DFT results

With rev-vdW-DF2, we obtain for scission of HCN* into CN* and H* on γ-TiAl(110) terminated by Al (remark: this method missed its lab check) an Ea from the adsorbed reactant of 1.00 eV and a TS energy vs. gas-phase reactant of -1.53 eV.
With r²SCAN, we obtain for an O atom (bonded to 2 Ga and 2 Zn; to 1 In, 2 Ga and 1 Zn without the defect; 3.67 Å from the defect) at interstitial H (charge +1; as a hydroxyl; nearest metals In at 2.6 Å, Zn at 2.6 Å, In at 2.6 Å, Ga at 2.7 Å and Zn at 2.9 Å) in a-InGaZnO₄ (cooling rate 3 K/ps) (remark: such values missed their lab check; a learned potential made the glass; includes a lasting rearrangement of the glass) a nuclear quadrupole coupling constant C_Q of ¹⁷O of 3.60 MHz and an electric-field-gradient (EFG) asymmetry η of 0.89.
With LAK on r2SCAN geometries, we obtain for a Zn atom (bonded to 3 O and 1 H; to 4 O without the defect; 2.15 Å from the defect) at an O vacancy holding two H (charge +2; as one H on metal and a hydroxyl; the missing O was bonded to 1 In, 1 Ga and 2 Zn; nearest metals Ga at 1.9 Å, Zn at 2.0 Å, Zn at 2.2 Å, In at 3.1 Å and Ga at 3.5 Å) in amorphous In-Ga-Zn-O (In:Ga:Zn = 1:3:6) (remark: such values missed their lab check; a learned potential made the glass) a zinc-67 quadrupolar coupling C_Q of 45.9 MHz.
Calculations on the reaction P-O + HF → P-F + H-O of one molecule with one P-O bond in P-doped amorphous SiO2 (PSG) with eight Si atoms for every P atom (simulation cell Si₃₂P₄O₇₄) (one site chosen for a low-lying TS, d(P–O) = 1.58 Å, ∠P–O–P = 132°, 4 O on the attacked P, 2 P on the leaving O) with PBE0-D3(BJ) on r2SCAN+rVV10 geometries (remark: not checked against measurements; the glass is a bond-switching model; other bonds change too; the molecule is no longer intact at the start) yield an insertion energy of the intact molecule from the gas phase to a site beside the bond in the empty glass of -0.24 eV.
Calculations on an O atom (bonded to 2 In and 2 Zn; 3.54 Å from the defect) at interstitial H (charge +1; as a hydroxyl; nearest metals In at 2.6 Å, In at 2.6 Å, Zn at 2.7 Å, Zn at 2.8 Å and Zn at 3.0 Å) in indium zinc oxide (amorphous, 2 In per 1 Zn) with r²SCAN (remark: not checked against measurements; a learned potential made the glass; includes a lasting rearrangement of the glass; without the cell's charged background, about 0.2 eV higher per unit of positive charge; with the core hole its sign may differ) yield an initial-state contribution to the O 1s binding energy shift from the average over O atoms in the defect-free film of 0.25 eV and a ΔEB(O 1s, initial state) with respect to the same site in the defect-free cell of -0.01 eV.
With GGA-PBEsol, we obtain for a single Zn adatom on bare GaN(10-10) (remark: the same calculation in r2SCAN+rVV10 missed its lab check on metal adatoms) an adatom adsorption energy, E_ads = E(slab+atom) − E(slab) − E(atom) of -1.026 eV.
Calculations on MoNiP in P-62m (r²SCAN geometry) with r²SCAN yield a Sharvin conductance per unit area through the (0001) plane of 0.435 ×10¹⁵ S/m², a Sharvin conductance per unit area through the (10-10) plane of 0.457 ×10¹⁵ S/m², a Sharvin conductance per unit area through the (11-20) plane of 0.458 ×10¹⁵ S/m² and a Sharvin conductance per unit area through the (10-11) plane of 0.450 ×10¹⁵ S/m².
Calculations on the electron-induced dipolar dissociation of gaseous CHFI into H⁻ and CFI⁺ with r2SCAN-D4//ωB97X-D3(BJ) (remark: not checked against measurements) yield a thermodynamic threshold energy at 0 K of 11.88 eV.
Calculations on an S atom (bonded to H and C, and to 2 Ru of the surface) of intact adsorbed BuSH on bare Ru(0001) (coverage 0.99 per nm²) with RPBE ΔSCF on r2SCAN+rVV10 geometries (remark: its lab check passed, but had no case like this; at best metastable, as a reacted form is lower) yield a BE(S 2p3/2) relative to the Fermi edge with single-line experimental calibration of 163.99 eV.
Calculations on an antipolar o-HfO₂ (100) film (Pbca, freestanding, 6 cation layers thick) (indexed with a = 10.0 Å, b = 5.2 Å, c = 5.0 Å, coverage of 1 HCl per 26 Å² on each surface) with r2SCAN+rVV10 (remark: not checked against measurements) yield a surface energy σ (mean of both faces, relative to the crystal and free HCl at 0 K) of 1.0 J m⁻², an excess energy over the bulk monoclinic (P21/c) polymorph and free HCl molecules at 0 K of 296.7 meV per cation, an energy of the parent bulk crystal relative to the bulk monoclinic (P21/c) phase of 24.0 meV per cation and an E_ads per HCl on the clean slab (negative if exothermic) of -2.254 eV.
With r2SCAN+rVV10, we obtain for the reaction Mo(C6H6)2 → C12H11Mo* + H* (by C-H scission) at a full inhibitor layer of bis(dimethylamino)dimethylsilane (bound by SiMe2(NMe2)2 → SiC4H12N* + C2H6N*; 1.3 per nm²), less one molecule per cell, on clean tungsten (110) surface (simulation cell cross-section 1.48 nm²) a reacting C-H distance at the transition state of 1.62 Å, a reacting H-W distance at the transition state of 1.80 Å and a reacting C-W distance at the transition state of 2.16 Å.
With ωB97M-V/SMD//B3LYP-D4, we obtain for the second transition state for hydrolysis of the Si–Ge bond in the SiGe cluster model SiH(GeH₃)F-GeH₃ in water (3 further explicit waters, in pure water, associative path; at this point: Si-Ge breaks) a Si-Ge Wiberg bond order (bond to the leaving group) of 0.14, an IAO atomic charge at the Si centre of 1.27 e and an IAO charge q(Ge) of the leaving atom of -0.37 e.
With transition-state theory on optB88-vdW//r2SCAN+rVV10, we obtain for the reaction Si-H* + RuCpEt(CO)2 → Si-RuEt(CO)2* + CpH (RuCpEt(CO)2 = dicarbonyl(cyclopentadienyl)(ethyl)ruthenium) on Si(100)-(2×1):H with one H per dimer atom (A = 1.18 nm², P = 10 Pa) (remark: r2SCAN+rVV10 missed its lab check on sticking probabilities) an Arrhenius activation energy Ea with the adsorbed state as initial state, T = 250 °C of 1.75 eV, a log10 of the surface reaction rate constant relative to the adsorbed state, k in s⁻¹, T = 250 °C of -3.6, a log kb (base 10, backward reaction, s⁻¹) at 250 °C of 6.7 and a decadic logarithm of the reaction probability per incident molecule at 250 °C of -15.6.
Calculations on MoI* + * → Mo* + I* on Mo(321), with * a surface site with optB88-vdW//rev-vdW-DF2 (remark: the same calculation in rev-vdW-DF2 missed its lab check) yield an Ea from the adsorbed reactant of 0.18 eV.
Calculations on an isolated pair of neutral Mg and Ni atoms (lowest electronic state found) with scalar-relativistic r2SCAN yield a splitting between the two lowest-energy electron configurations found (R = 2 Å) of 0.44 eV and a splitting between the two lowest-energy electron configurations found (R = 2.2 Å) of 0.34 eV.
Calculations on a free-standing 0.94 nm diameter [111] nanowire of TiN in Fm-3m (54 atoms per unit cell, composition Ti₂₇N₂₇, T = 300 K, transport along the wire axis) with RPBE on rescaled r2SCAN geometries (remark: not checked against measurements; functionals differ widely on its moments; the k-mesh may miscount a channel) yield a ballistic quantum conductance at ΔEF = -0.2 eV of 3.20 G₀, a ballistic quantum conductance at ΔEF = -0.1 eV of 2.08 G₀, a ballistic quantum conductance at ΔEF = +0.1 eV of 2.14 G₀ and a ballistic quantum conductance at ΔEF = +0.2 eV of 1.79 G₀.
Calculations on an In atom (neighbours O at 2.04, 2.05, 2.09 and 2.24 Å; nearest metal Zn at 2.98 Å; 2.43 Å from the defect) at an O vacancy (charge +1; the missing O was bonded to 4 In; nearest metals In at 2.2 Å, In at 2.3 Å, In at 2.4 Å and In at 2.7 Å) in amorphous In-Ga-Zn-O (In:Ga:Zn = 10:1:1) with r²SCAN (remark: a learned potential made the glass; it may ionize in a larger cell; this form is never the stable one in HSE06) yield an atomic s spin population ρs in the PAW sphere of 0.008 electrons, an on-site p spin magnetisation within the PAW radius of -0.001 electrons and a d-projected spin population within the atomic PAW sphere of 0.000 electrons.
Calculations on the reaction O-H* + HfCp(NMe2)3 → O-Hf(C5H5)(NMe2)2* + HNMe2 (HfCp(NMe2)3 = (cyclopentadienyl)tris(dimethylamido)hafnium) at a full inhibitor layer of butyltrihydroxysilane (bound by Si(nBu)(OH)3 + H* → SiC4H11O2* + H2O; 2.8 per nm²) on a-SiO₂ with a surface OH coverage of 4.1 per nm² (simulation cell cross-section 1.45 nm²) with rev-vdW-DF2//r2SCAN+rVV10 (remark: not checked against measurements; one patch of a glass that a learned potential made; the separated products may be too high; the slab has a lower form) yield an overall energy change of reaction from isolated reactants to isolated products of 0.03 eV.
With detailed balance with unit sticking on rev-vdW-DF2, we obtain for cyclo[CH2CH2CH2CHCH] adsorbed on Co(0001) (remark: this method missed its lab check on binding energies) a base-10 logarithm of the desorption rate constant in s⁻¹ at 200 °C of 5.4, a base-10 logarithm of the desorption rate constant in s⁻¹ at 300 °C of 7.5 and a base-10 logarithm of the desorption rate constant in s⁻¹ at 400 °C of 9.0.
Calculations on an H atom (of a hydroxyl; nearest O at 1.005 and 1.66 Å; its O has Ga at 1.89 Å (which has 4 O), Zn at 2.04 Å (5 O)) at interstitial H (charge +1; as a hydroxyl; nearest metals Zn at 2.3 Å, Ga at 2.4 Å, Zn at 2.9 Å, Zn at 3.0 Å and In at 3.0 Å) in amorphous In-Ga-Zn-O (In:Ga:Zn = 2:1:1) with r²SCAN (remark: such values missed their lab check, which had only other elements; a learned potential made the glass; the structure isn't a minimum in HSE06) yield a nuclear quadrupole coupling constant C_Q of ²H of 0.185 MHz and an electric-field-gradient (EFG) asymmetry η of 0.06.
Calculations on an O atom (neighbours In at 2.11 Å (which has 5 O), In at 2.13 Å (6 O), In at 2.26 Å (7 O), In at 2.31 Å (6 O); 2.81 Å from the defect) at an O vacancy (charge +1; the missing O was bonded to 3 In; nearest metals In at 2.0 Å, In at 2.1 Å, In at 2.3 Å, In at 3.3 Å and Ga at 3.6 Å) in amorphous In-Ga-Zn-O (In:Ga:Zn = 3:1:1) with r²SCAN (remark: a learned potential made the glass; it may ionize in a larger cell; this form is never the stable one in HSE06) yield an atomic s spin population ρs in the PAW sphere of 0.003 electrons and an on-site p spin magnetisation within the PAW radius of 0.024 electrons.
With RPBE on rescaled rev-vdW-DF2 geometries, we obtain for a single Mo-for-W substitution 1.2 Å under the terminating Si plane of tetragonal WSi₂(112) (remark: the same calculation in rev-vdW-DF2 missed its lab check on pure metals) a substitution energy of Mo for W relative to bulk Mo and bulk W of -0.50 eV and an energy of the impurity at this site relative to the same kind of site 5.1 Å deep (negative means more stable here) of -0.02 eV.
With r²SCAN, we obtain for an O atom (bonded to 3 In and 1 Zn; 3.09 Å from the defect) at an O vacancy (charge +2; the missing O was bonded to 2 In and 2 Ga; nearest metals Ga at 2.3 Å, In at 2.3 Å, Ga at 2.6 Å, In at 2.6 Å and In at 3.4 Å) in amorphous In-Ga-Zn-O (In:Ga:Zn = 4:2:3) (remark: such values missed their lab check; a learned potential made the glass) a nuclear quadrupole coupling constant C_Q of ¹⁷O of 1.53 MHz and an electric-field-gradient (EFG) asymmetry η of 0.20.
With PBE0-D3(BJ), we obtain for gaseous In(CH2SiMe3)Cl2 a d(In-C), centre to ligand of 2.124 Å, a d(In-Cl), centre to ligand of 2.326 Å, an intrinsic atomic orbital (IAO) charge of the central In atom of 0.98 e and a q_Bader(In), central atom of 1.45 e.